Within r2SCAN+rVV10 with PBEsol's Born charges and ε∞, TiO$_2$ in the rutile structure with In on 2 of the Ti sites and Li on 2 of the interstitial sites in 8 formula units (most stable of the configurations considered, sp. gr. C2, a ≤ b (ideal rutile axes), single domain at 0 K, cell fixed at its stress-free shape and volume) (remark: this method missed its lab check; the cell is polar, so this may be a frozen ferroelectric's response; undoped rutile TiO2 comes out much too soft) is found to have an average static dielectric constant of 53.9, an a-axis static dielectric constant of 38.6, a static permittivity in the b direction of 42.8 and a static relative permittivity along the c axis of 80.4.

Within r2SCAN, tetragonal (P42/nmc) HfO2 (clamped to the polar phase's (101) plane at 0% biaxial strain, in its own lowest orientation) (remark: the same calculation in r2SCAN+rVV10 missed its lab check; functionals disagree widely) is found to have a direction-averaged clamped-strain static permittivity of 104.7, a static permittivity normal to the film at fixed strain, with its fourfold axis at about 45° to the film's normal of 86.9, an ε$_{min}$^S (static, smallest principal value) of 16.6, a middle principal static relative permittivity at fixed strain of 140.7 and a largest principal static dielectric constant at fixed strain of 156.6.

Ce-doped tetragonal ZrO$_2$ (P42/nmc) with 12.5% of the cation sites substituted (on a (111) polar-phase template at +2% epitaxial strain, in its own energetically favored orientation, one Zr$_{28}$Ce$_4$O$_{64}$ quasirandom configuration) was studied in LDA (remark: the same calculation in r2SCAN+rVV10 missed its lab check), where its direction-averaged clamped-strain static permittivity equals 56.2, its static permittivity normal to the film at fixed strain, with its fourfold axis at about 55° to the film's normal equals 30.5, its ε$_{min}$^S (static, smallest principal value) equals 21.9, its middle principal static relative permittivity at fixed strain equals 39.9 and its largest principal static dielectric constant at fixed strain equals 106.7.

Within PBEsol, dysprosium-doped tetragonal Hf$_{0.5}$Zr$_{0.5}$O$_2$ (space group P42/nmc) with Dy on 6.25% of its cation sites and compensating vacancies on 1.56% of its O sites (zero external stress, random alloy modelled by one Hf$_{15}$Zr$_{15}$Dy$_2$O$_{63}$ SQS) (remark: the same calculation in r2SCAN+rVV10 missed its lab check) is found to have a direction-averaged clamped-strain static permittivity of 49.4, an ε$_{min}$^S (static, smallest principal value) of 22.3, a middle principal static relative permittivity at fixed strain of 56.8 and a largest principal static dielectric constant at fixed strain of 69.0.

Within LDA, polar Pca2₁ ZrO$_2$ with cation-site fractions of 6.25% Sc and 6.25% V (zero external stress, random alloy modelled by one Zr$_{28}$Sc$_2$V$_2$O$_{64}$ SQS) is found to have a direction-averaged clamped-strain static permittivity of 34.7, a clamped static relative permittivity along a (long axis) of 35.5, a static dielectric constant along b at fixed strain of 31.3 and a low-frequency dielectric constant along [001], the polar axis, at constant strain of 37.5.

Within PBEsol, tetragonal (P42/nmc) ZrO2 with Y on 6.25% of the cation sites and Nb on 6.25% of the cation sites (clamped to the polar phase's (001) plane at 0% biaxial strain, in its own lowest orientation, one quasi-random Zr28Y2Nb2O64 cell) (remark: the same calculation in r2SCAN+rVV10 missed its lab check) is found to have a direction-averaged clamped-strain static permittivity of 54.0, a static κ normal to the film at fixed strain, in-plane fourfold axis of 76.4, an ε$_{min}$^S (static, smallest principal value) of 20.5, a middle principal static relative permittivity at fixed strain of 64.3 and a largest principal static dielectric constant at fixed strain of 77.3.

Ga-doped monoclinic Hf$_{0.5}$Zr$_{0.5}$O$_2$ (P21/c) with Ga on 6.25% of cation sites and charge-compensating vacancies on 1.56% of O sites (on a (111) polar-phase template at -2% epitaxial strain, in its own energetically favored orientation, one Hf$_{15}$Zr$_{15}$Ga$_2$O$_{63}$ quasirandom configuration) was studied in PBEsol (remark: not checked against measurements; the monoclinic phase is strongly distorted), where its direction-averaged clamped-strain static permittivity equals 22.2, its clamped static ε$_⊥$, with the long axis at approx. 55° and the twofold axis at approx. 55° to the film normal and the normal within its acute angle equals 20.3, its mean optical dielectric constant equals 5.07, its ε$_{min}$^S (static, smallest principal value) equals 16.6, its middle principal static relative permittivity at fixed strain equals 21.7 and its largest principal static dielectric constant at fixed strain equals 28.2.

perovskite SrSnO3 ((001) film at -1% biaxial strain, space group P21/m, pseudocubic axes a ≤ b, single domain at 0 K and fixed strain) was studied in PBEsol (remark: not checked against measurements), where its average static dielectric constant equals 16.5, its out-of-plane ε(0) equals 17.3, its a-axis static dielectric constant equals 15.4, its static permittivity in the b direction equals 16.8 and its static relative permittivity along the c axis equals 17.3.